Simulation summary

BEEF-vdW predicts that Mg_{Al} in cubic manganese aluminum (space group Pm-3m) (1/16 substitution) has a density of states within about 0.4 eV of the Fermi energy of 0.926 states/eV per atom, a spin polarization near the Fermi level of -29.65 %, a net μ_spin per cell of 42.38 μ_B and a max. atomic spin moment ms of 2.743 μ_B.
r2SCAN+SOC gives orthorhombic Mo3Ti (space group Cmmm) a computed bandgap of 0.00 eV.